Computed values

According to transition-state theory on PBE0-D3(BJ), the gas-phase reaction SnI4 + H2S → SnI3(SH) + HI (remark: not checked against measurements; the barrier from the reactants' complex may be much higher) has a common logarithm of the pseudo-unimolecular rate constant in s⁻¹ at 200 °C with the co-reactant at 100 Pa of -5.7, a common logarithm of the pseudo-unimolecular rate constant in s⁻¹ at 300 °C with the co-reactant at 100 Pa of -4.2 and a common logarithm of the pseudo-unimolecular rate constant in s⁻¹ at 400 °C with the co-reactant at 100 Pa of -3.0.
According to r2SCAN+rVV10//rev-vdW-DF2, Si-terminated PtSi(011) slab (axes b < a < c) carrying adsorbed SiF4 (remark: the same calculation in rev-vdW-DF2 missed its lab check) has an adsorption energy (negative values indicate binding) of -0.28 eV and a formation energy relative to HF(g), SiH4(g) and H2(g) of -5.81 eV.
According to LAK, Al2Ti (space group Cmmm) (with the a axis shorter than b) (remark: not checked against measurements) has a total Fermi surface area, summed over both spins of 16.3 Å⁻², a mean Fermi velocity vF of 5.15 ×10⁵ m/s and a N(EF) of 0.350 states/(eV atom).
At the scalar-relativistic ωB97M-V level, an isolated As⁰–Pb⁰ atom pair (lowest state found, head-on (180° c.m. scattering), c.m. energies) (remark: not checked against measurements; lacks spin-orbit coupling, which matters here) shows a r_min at 1 eV of 1.940 Å, a r_min at 3 eV of 1.851 Å, a r_min at 10 eV of 1.674 Å, a r_min at 30 eV of 1.452 Å and a r_min at 100 eV of 1.182 Å.
According to optB88-vdW//rev-vdW-DF2, the reaction Al(C2H5)2* + CuCl* → Al(C2H5)2Cl* + Cu* on Al-terminated θ-CuAl2(001) (remark: the same calculation in rev-vdW-DF2 missed its lab check) has an ETS − EIS, with the reactants adsorbed separately as the initial state of 0.40 eV.
At the hybrid DFT (HSE06) level, a Si dangling bond (backed by one Ge, one O and one Si) with Sb in place of the Si near the interface of HfO2/SiO2 on Si0.75Ge0.25(001) strained to Si (d = 0.6 Å into Si0.75Ge0.25, measured from interface 1 (SiO2 on the upper (001) face of Si0.75Ge0.25)) (remark: one site in one model; not checked against measurements) shows a passivation reaction energy (negative if exothermic) exchanging atoms with rhombohedral Sb and Si (Fermi level at mid-gap of Si0.75Ge0.25) of 0.23 eV.
According to ωB97X-D3(BJ), gaseous Si(O)MeCl⁺ (doublet, cation of: chloro(methyl)oxosilicon) has a Hirshfeld atomic charge of Si of 0.74 e, a Hirshfeld atomic charge of O of -0.06 e, a Hirshfeld (stockholder) charge of the coordinated methyl group of 0.19 e, a Hirshfeld atomic charge of Cl of 0.13 e, a Hirshfeld spin density on Si of 0.05 and a Hirshfeld spin density on O of 0.89.
According to optB88-vdW//rev-vdW-DF2, Al(CH3)2Cl(ads) on Rh(211) (remark: the same calculation in rev-vdW-DF2 missed its lab check; some starts fell apart, so it may be short-lived) has an adsorption energy (negative values indicate binding) of -2.47 eV and a reaction energy to form it from solid aluminum and gaseous CH4, HCl and H2 of -2.54 eV.
At the scalar-relativistic r2SCAN level, an isolated Zn⁰–Ru⁰ atom pair (pair potential normalized to the Coulomb repulsion of the bare nuclei, lowest electronic state obtained) (remark: not checked against measurements) shows a screening function Φ(R = 2.2 Å) of -5.53e-05 and a screening function Φ(R = 2.4 Å) of -9.56e-05.
At the rev-vdW-DF2 level, the N-transfer step from adsorbed NHN to the Cu(111) surface, NHN* → NH* + N* shows a length of the breaking N-N bond at the TS of 1.91 Å, an imaginary frequency of the transition state (magnitude, rigid slab) of 435 cm⁻¹, a transition-state net Bader charge of the adsorbate of -1.23 e and a zero-point energy correction to the forward activation energy of -0.04 eV.
According to r2SCAN+rVV10, the ligand transfer O* + Htfac → O-H* + tfac* (tfac = trifluoroacetylacetonate), which hands tfac to a top Zn atom (originally bonded to 3 O) on adsorbate-free wurtzite ZnO(10-10) (simulation cell with a 1.34 nm² cross-section parallel to the surface) has a ΔZPE of adsorption before reaction of 0 eV and a zero-point energy correction to the reaction energy, from separated reactants to product of 0.01 eV.
At the r2SCAN-D4//ωB97X-D3(BJ) level, the gas-phase ion-pair formation e⁻ + pyrrolidine → NC4H8⁺ (rearranged) + H⁻ + e⁻ (remark: not checked against measurements) shows a thermodynamic threshold energy at 0 K of 8.30 eV.
According to HSE06 on r2SCAN geometries, an In atom (bonded to 5 O at 2.06 to 2.53 Å) in amorphous In-Ga-Zn oxide (In:Ga:Zn = 5:1:3) (defect-free, quenched sample 2) (remark: such values missed their lab check, which had only other elements; a learned potential made the glass) has a QCC C_Q for In-115 of 295 MHz.
According to HSE06 on r2SCAN geometries, an O atom (bonded to 1 In, 1 Ga and 1 Zn; 3.61 Å from the defect) at interstitial H (charge -1; as a hydroxyl; nearest metals Ga at 2.4 Å, Zn at 2.5 Å, In at 2.5 Å, Zn at 3.0 Å and In at 3.0 Å) in a-InGaZnO4 at a low density of 4.75 g/cm³ (remark: such values missed their lab check; a learned potential made the glass; it may ionize in a larger cell; metals trap two of the electrons, and in HSE06 such forms are almost never as stable as charge +1) has a nuclear quadrupole coupling constant C_Q of ¹⁷O of 5.04 MHz.
According to ωB97M-V//ωB97X-D3(BJ), the gas-phase oxidative addition Ru(C2H5)Cp(CO) + CH4 → RuH(C2H5)(CH3)Cp(CO) (remark: this method missed its lab check on transition metals' reaction enthalpies) has a molar reaction enthalpy ΔrH at T = 298 K of 63.1 kJ mol⁻¹, a Gibbs free energy change for the reaction at 100 °C and 1 bar of 116.9 kJ mol⁻¹, a Gibbs free energy change for the reaction at 200 °C and 1 bar of 131.1 kJ mol⁻¹, a Gibbs free energy change for the reaction at 300 °C and 1 bar of 145.1 kJ mol⁻¹ and a Gibbs free energy change for the reaction at 400 °C and 1 bar of 158.9 kJ mol⁻¹.
According to PBE0-D3(BJ)//ωB97X-D3(BJ), the ligand redistribution AlF3(g) + AlCl3(g) → AlClF2(g) + AlCl2F(g) (remark: not checked against measurements) has a molar reaction enthalpy ΔrH at T = 298 K of -0.2 kJ mol⁻¹.
At the optB88-vdW//rev-vdW-DF2 level, the reaction TiCpCl3* + H* → TiCl3* + CpH* on Al-terminated Al3Ti(110) (remark: this method puts whole depositions too far uphill) shows a reaction energy relative to isolated adsorbed species, without coadsorbate interactions of -0.12 eV.
According to HSE06 on r2SCAN+rVV10 geometries, polar orthorhombic (Pca21) ZrO2 with Nd on 6.25% of the cation sites and compensating vacancies on 1.56% of the O sites (stress-free, one quasi-random Zr30Nd2O63 cell, uniform polarization reversal with the polar and spacer layers swapping roles) (remark: 4f levels left out) has a calculated electronic band gap (at the transition state) of 5.03 eV.
At the ωB97X-D3(BJ) level, gaseous MnCp⁻ (sextet, anion of: (cyclopentadienyl)manganese) shows a Hirshfeld atomic charge of Mn of -0.32 e, a Hirshfeld (stockholder) charge of coordinated cyclopentadienyl of -0.68 e, a Hirshfeld spin density on Mn of 4.91 and a Hirshfeld spin population ρs(Cp) of 0.10.
According to r2SCAN ΔSCF on r2SCAN+rVV10 geometries, a surface Hf atom (bonded to 5 O and N, and to O of the adsorbate; 1.2 Å below the adsorbate-free surface's top heavy atom) beside the adsorbed product of the step N-H* + MoO2Cl2 → N-MoO2Cl* + HCl on aminated m-HfO2(001) with 3.8 bridging NH2/nm² and 3.8 bridging OH/nm² (adsorption density 0.95 nm⁻²) (remark: its lab check passed, but had no case like this; the surface is metastable, as it has a lower form; its calibration, in a metal, may not carry over; the product may have lower forms; less sure for a transition metal in a compound) has a Hf 4f7/2 binding energy (referenced to the vacuum level of the adsorbate-free surface, calibrated to one measured line) of 20.50 eV.
According to DD-PBE0, interstitial O in amorphous In-Ga-Zn oxide (In:Ga:Zn = 2:1:2) (at a site where it rests at charge 0 as a peroxide ion, with O bonded to Ga at 2.12 Å, In at 2.23 Å, and O bonded to Ga at 1.94 Å, Zn at 1.97 Å, Fermi level at the conduction band minimum, against ½O2) (remark: a learned potential made the glass; not checked against measurements, and a related check on crystals missed; a single hole may be bound too weakly; one site in one model) has a defect formation energy E^f[X^q] for q = -1 of 0.44 eV.
According to r2SCAN+rVV10, an N atom (bonded to 2 H, and to 2 Mo of the surface) of intact adsorbed NH2 on p(2×1)-O/Mo(110) (0.5 ML, threefold hollow) (adsorption density 0.89 nm⁻²) has a N–H bond length of 1.02 Å, an adsorbate–substrate bond distance d(N–Mo) of 2.17 Å and a z − z(top heavy atom of the adsorbate-free surface) of 0.5 Å.
According to HSE06-D3(BJ)//r2SCAN+rVV10 with a ωB97M-V cluster correction, the etch step Cl2(g) → Cl (held as an anion, near the surface but with no covalent bond to it) + Cl (on the site's own Si and its neighbour Si), with the surface's Si-Si parted (the first reaction of Cl2 near the Si-Si back bond of (*Si)2(*SiCl)SiCl) on silicon (100)-(2×1) with a single chlorine on each dimer atom (simulation cell with a 1.18 nm² cross-section parallel to the surface) (remark: r2SCAN+rVV10 missed its lab check on barriers; another bond may react more easily) has an Ea from the adsorbed state of 0.98 eV, an energy of the transition state relative to the isolated reactants of 0.80 eV, an activation energy of the reverse reaction of 0.73 eV and an overall barrier (largest rise from any state to a later one) of 0.98 eV.
According to hybrid DFT (HSE06), the (P_{Si}–O_{N}) defect complex in beta-silicon nitride (space group P63/m, no. 176) (charge -1, spin 1/2, on the N site with 3 Si at a mean 1.73 Å, about C1 symmetry, nucleus: Si with 4 N at 1.73 to 1.76 Å, 2.99 Å from the atom with the most spin) (remark: this charge is never the stable one; the isotropic part lacks core polarization) has a weakest principal silicon-29 hyperfine coupling of -33.4 MHz, an intermediate-magnitude principal value of the ²⁹Si hyperfine tensor of -33.8 MHz and a ²⁹Si HF tensor principal value Aii (largest in magnitude) of -38.6 MHz.